Calculated properties

DFT (r2SCAN) run on Ti2Ir3Si4 (titanium iridium silicide) (Cmce, no. 64) finished: ρ_calc = 10.08 g/cm3, energy above the convex hull of competing phases = 95 meV atom⁻¹, energy of cohesion = 6.31 eV per atom, DOS(EF) = 0.26 per eV per atom
DFT (r2SCAN) run on PdP2 (palladium phosphide) (C2/c, no. 15) finished: ρ_calc = 5.52 g/cm3, energy above the convex hull of competing phases = -166 meV atom⁻¹, energy of cohesion = 4.12 eV per atom; vs expt.: density 5.631 g/cm³ (monoclinic, single crystal, X-ray density, single-crystal X-ray diffraction)
r2SCAN+rVV10 run on Gd4C2I5 (C2/m) finished: ρ_calc = 6.71 g/cm3, energy above the convex hull of competing phases = 3 meV atom⁻¹, energy of cohesion = 4.89 eV per atom, DOS(EF) = 0.12 per eV per atom
DFT (r2SCAN) run on Ho-Pd-Sn compound HoPdSn (P-62m, no. 189) finished: ρ_calc = 10.12 g/cm3, energy above the convex hull of competing phases = -98 meV atom⁻¹, DOS(EF) = 0.33 per eV per atom